Task: estimate the RPBE//r²SCAN+rVV10 result for the reaction Co* + TiF4(g) → [1 Ti in Co's place, with 2 F adsorbed]* + CoF2(g) at a top Co atom (originally bonded to 5 O) on pristine CoO(100) surface (1.42 nm² cell) (remark: not checked against measurements; its electronic state is in doubt).
Answer: ΔE of the conversion reaction 1.47 eV

Q: What does RPBE//r²SCAN+rVV10 give for the reaction Zr* + 2 In(CH3)3(g) → [2 In in Zr's place, with 2 CH3 adsorbed]* + Zr(CH3)4(g) at a top Zr atom (originally bonded to 6 O) on bare monoclinic ZrO2(-111) (1.33 nm² cell) (remark: not checked against measurements; a state may be metastable)?
A: The ΔE of the conversion reaction is 3.88 eV.

Q: What does r²SCAN+rVV10 give for the reaction Ti* + 2 GaCl3(g) → [2 Ga in Ti's place, with 2 Cl adsorbed]* + TiCl4(g) at a top Ti atom (originally bonded to 5 O) on uncovered (110) surface of TiO2 in the rutile structure (1.15 nm² cell) (remark: not checked against measurements; sensitive to the slab's thickness; the new atom lies far from the old one's site)?
A: The ΔE of the conversion reaction is -1.28 eV.